Formula, Symmetry, System, Method, Remark, Result
diamond cubic Si, Fd-3m, "Y on Si's site, charge +1, Y relaxed off the site, no free-carrier scattering, 1e20 defects/cm³", r²SCAN + T-matrix and Boltzmann transport, "this method missed its lab check on dopants that give free carriers; rough, as its electronic state depends on the k-points; sensitive to a small gap between the defect's levels", average defect scattering rate of 1 THz phonons from the force-constant difference alone 0.37 ns⁻¹; average defect scattering rate of 1.5 THz phonons from the force-constant difference alone 2.1 ns⁻¹; average defect scattering rate of 2 THz phonons from the force-constant difference alone 10 ns⁻¹; average defect scattering rate of 3 THz phonons from the force-constant difference alone 73 ns⁻¹; average defect scattering rate of 4 THz phonons from the force-constant difference alone 200 ns⁻¹; average defect scattering rate of 6 THz phonons from the force-constant difference alone 140 ns⁻¹
H-covered 2×2 In0.5Ga0.5P(001) surface, -, "reaction SiH4(g) + H* → SiH3* + H2(g) (exchange with a surface group; the molecule's H atom bonds to the surface group's H atom, and the rest of the molecule stays on the surface) at a surface P atom, one H on each dimer, 1.28 nm² cell", r²SCAN+rVV10, not checked against measurements; one random arrangement of the alloy, "binding energy before reaction (negative if bound) -0.27 eV; ΔE_rxn from the separated reactants to the separated products 0.16 eV; reaction energy from separated reactants to adsorbed products, before desorption 0.10 eV; E_des (product) 0.07 eV"
monoclinic (P21/c) ZrO2 with Lu on 12.5% of the cation sites and Nb on 12.5% of the cation sites, -, "stress-free, one quasi-random Zr24Lu4Nb4O64 cell", DFT-LDA, not checked against measurements, direction-averaged optical permittivity 5.44
adsorbed H atom on the Si-terminated TiSi(210) surface (b < c < a), -, -, rev-vdW-DF2, this method missed its lab check, formation energy E_f with respect to gaseous H2 -0.24 eV
tetragonal (P42/nmc) Hf0.5Zr0.5O2 with uncompensated O vacancies on 1.56% of the O sites, -, "clamped to the polar phase's (111) plane at +2% biaxial strain, in its own lowest orientation, one quasi-random Hf16Zr16O63 cell", DFT-LDA, "not checked against measurements; the tetragonal cell is distorted, and is tetragonal only on average", "pseudocubic lattice parameter, shortest axis 5.049 Å; intermediate-length cell edge in the pseudocubic setting 5.051 Å; long-axis lattice parameter of the pseudocubic cell 5.163 Å"
gas-phase DEA reaction SnHI3 + e⁻ → SnHI2⁻ + I, -, -, CCSD(T)//ωB97X-D3(BJ), not checked against measurements, 0 K thermochemical limit for the reaction -0.91 eV
CH3CCH2* → CH2CCH2* + H* on the Si-terminated NiSi2(111) surface, -, -, optB88-vdW//rev-vdW-DF2, the same calculation in rev-vdW-DF2 missed its lab check, activation energy from the adsorbed reactant 1.02 eV
CH3I adsorbed on the Rh (111) facet, -, -, RPBE//rev-vdW-DF2, the same calculation in rev-vdW-DF2 missed its lab check on binding energies, Gibbs adsorption energy within the harmonic approximation at 200 °C and 10 Pa 0.79 eV; Gibbs adsorption energy within the harmonic approximation at 300 °C and 10 Pa 1.01 eV; Gibbs adsorption energy within the harmonic approximation at 400 °C and 10 Pa 1.22 eV
one Si atom on defective freestanding ML h-BN (single V_N), -, "the relaxed defect's two sides differ, and one is called the upper, at the transition state for passing through", r²SCAN+rVV10, -, total spin magnetic moment 1 μB
gas-phase reaction HN(CH3)2 + Si(NH2)4 → NH3 + Si(NH2)3(N(CH3)2), -, second reactant: a molecular model of an amino group; surface modeled: silicon nitride, ωB97X-D3(BJ), -, S(products) − S(reactants) at 298 K and 1 bar -9.0 J/(mol K); ΔZPE of reaction -4.8 kJ/mol
the gas-phase abstraction Ni(dmap)2 + H → Ni(CH3N(CH2)CH2CH(CH3)O)(dmap) + H2, -, dmap: 1-dimethylamino-2-propoxide, ωB97X-D3(BJ), spin-contaminated, "Δ‡S at 298 K and 1 bar (doublet PES, referenced to separated reactants) -91.4 J/(mol K); ZPE(TS) − ΣZPE(isolated reactants) for the doublet path -6.2 kJ/mol"
NTi2, No. 136, "tantalum diffusion by exchange with a vacancy, on Ti's site, paired with a vacancy of Ti", DFT (r2SCAN), not checked against measurements, "vacancy–solute binding energy, positive for attraction 0.20 eV"
the gas-phase reaction Rh(CO)3(NO) → Rh(CO)3 + NO, -, -, ωB97M(2)//PBE0-D3(BJ), not checked against measurements, ΔH_diss(298 K) of the bond 188.3 kJ/mol
Al2Cu, No. 140, "free-standing (100) nanofilm (thickness 1.1 nm), 11 atomic layers, both faces Al-terminated and cut 1.09 Å above the next Al layer", RPBE on rescaled r²SCAN geometries, -, N(EF) 0.372 states/(eV atom)
"aqueous Si(OH)2F-CH2SiH3 + H3O⁺ acid hydrolysis reaction (Si–C cleavage, cluster model of SiC or SiCO)", -, "3 further explicit waters, etchant at 1 mol/L, direct path with no adduct", ωB97M-V/SMD//B3LYP-D4, "this method missed its lab check; probably too high, as the hydronium must stay beside the bond", relative electronic energy of the pre-reactive complex (separated reactants set to zero) -39.1 kJ/mol; electronic energy of the first transition state relative to the separated reactants (H transfer) 110.9 kJ/mol; electronic energy of the intermediate relative to the separated reactants (with the bond whole) 93.7 kJ/mol; electronic energy of the product complex relative to the isolated reactants -98.6 kJ/mol
bare Cu(111) substrate, -, "ordered monolayer of the phosphonic acid C10H6F17O3P (R-PO(OH)2 → RPO3* + H2, R = 1H,1H,2H,2H-perfluorodecyl), 3.04 molecules per nm², 1 per cell", rev-vdW-DF2, not checked against measurements, "per-molecule reaction energy ΔEr (from the uncoated surface and gaseous reactant, ΔEr < 0 favorable) -1.22 eV; SAM formation energy per area vs the unfunctionalized surface and gas-phase precursor (favorable when negative) -3.7 eV/nm²; work function Φ of the uncoated substrate 5.06 eV"